With GGA-PBEsol, we obtain for Sc₂Zn₂Sn in P4/mbm, tetragonal (remark: without LO-TO splitting) a highest Γ-point phonon frequency of 261 cm-1. With r²SCAN, we obtain for a (100)-oriented surface of SrInP in P4/nmm, tetragonal (film thickness 10.7 Å) a WF of 3.59 eV. With GW (G0W0@r2SCAN), we obtain for CsHSe in P2₁/m, monoclinic a theoretical band-gap energy of 4.90 eV. Calculations on the (010) surface of NiCo2Se4 in C2/m (8.9 Å film) with r²SCAN yield a mean density of states in a window of roughly ±0.2 eV centred on EF of 0.602 states/eV per atom. Calculations on Sr₂CuAgZn in Cm, monoclinic with MACE-MPA-0 (machine-learned potential) yield a G_VRH of 14.31 GPa, a VRH-averaged elastic modulus E of 36.80 GPa, a mixing enthalpy with respect to Immm Sr₂Cu₂Zn and Immm Sr₂Ag₂Zn of 8.761 meV per atom, a Poisson's ratio from the Hill-averaged bulk and shear moduli of 0.286, a longitudinal sound speed in the polycrystalline material of 3.027 km s⁻¹ and a polycrystalline transverse sound velocity of 1.657 km s⁻¹. With r²SCAN, we obtain for Bi₂SbAs₅Te₆ in Pm, monoclinic a theoretical band-gap energy of 0.00 eV. With r²SCAN, we obtain for a (001)-oriented surface of Sc₂Ta₃C₄ in C2/m, monoclinic (film thickness 20.6 Å) a mean density of states in a window of roughly ±0.2 eV centred on EF of 0.305 states/eV per atom. Calculations on a (112̄0)-oriented surface of nickel monotelluride in R3m, rhombohedral (film thickness 5.2 Å) with GGA-PBEsol yield an E_surf of 0.69 J/m2. With SCAN, we obtain for Nb2Mo7W5 in Pm a mean density of states in a window of roughly ±0.4 eV centred on EF of 0.453 states/eV per atom. Calculations on SrTlO₂Br in P2₁/m, monoclinic with GGA-PBEsol yield an ε(0) of 8.6. With SevenNet-l3i5 (machine-learned potential), we obtain for a (101̄0)-oriented surface of Y₂HfN₃ in P3̄m1, trigonal (film thickness 8.6 Å) an E_surf of 1.81 J/m2. With r2SCAN+D3(BJ)-ATM, we obtain for a (101)-oriented surface of Nb₅Al₃ in I4/mcm, tetragonal (film thickness 4.5 Å) a mean density of states in a window of roughly ±0.2 eV centred on EF of 0.676 states/eV per atom. With GGA-PBEsol, we obtain for SnGeSi₂O₈ in P4̄, tetragonal a lattice parameter a of 5.077 Å and a length of lattice vector c of 7.697 Å. Calculations on a (110)-oriented surface of ordered Hf₀.₂Zr₀.₈Zn in P4/mmm, tetragonal (film thickness 9.3 Å) with HSE yield a WF of 4.12 eV. Calculations on CrGa₂AlO₆ in R3, rhombohedral with DD-PBE0 yield a theoretical largest energy gap near the Fermi level of 5.182 eV, a theoretical HOMO-LUMO gap of 5.182 eV and a largest local magnetic moment (spin contribution) of 2.592 Bohr magnetons. Calculations on a Bi-for-As substitution in BaZrAs₂O₈ in P3̄, trigonal (1 out of 6) with r²SCAN yield a lattice parameter a of 5.440 Å, a length of lattice vector c of 7.642 Å, a mean distance between the dopant and its 4 nearest neighbours of 1.987 Å and a ΔV/V (per-atom volumes) of 4.117 %. With rev-vdW-DF2, we obtain for NbMo2S5Se in Cm a mean density of states in a window of roughly ±0.2 eV centred on EF of 0.347 states/eV per atom. Calculations on MgCd₃S₃Se in Cm, monoclinic with r2SCAN+rVV10 yield a me* of 0.17 m_0. Calculations on a (112̄0)-oriented surface of MnIr₃ in P6̄m2, hexagonal (film thickness 4.0 Å) with LDA yield a magnetic moment of 0.10 μB/atom. With r²SCAN, we obtain for Pt4Ag in I4/m an elastic tensor component C33 of 274.1 GPa, an elastic tensor component C44 of 97.34 GPa, a Poisson's ratio from the Hill-averaged bulk and shear moduli of 0.393, a longitudinal sound speed in the polycrystalline material of 3.930 km s⁻¹, a polycrystalline transverse sound velocity of 1.649 km s⁻¹ and a θD from the mean sound velocity of 222.2 K. Calculations on a (001)-oriented surface of CsO₄Br in I4₁/amd, tetragonal (film thickness 11.1 Å) with BLYP (remark: doubtful: it includes the strain energy of another functional's geometry) yield an E_surf of 0.03 J/m2. With r²SCAN, we obtain for a neutral Ni vacancy (site 2 of 5) in CrNi14Ga in P4/mmm (32-atom cell, from the pure elements) an E_form of 1.34 eV. With r²SCAN, we obtain for a (010)-oriented surface of In₂Ga₂STe₅ in Cm, monoclinic (film thickness 4.2 Å) an electron affinity of 4.21 eV. Calculations on CrCdO6I in P312 with AM05 (remark: not the ground state) yield a largest local magnetic moment (spin contribution) of 2.265 Bohr magnetons.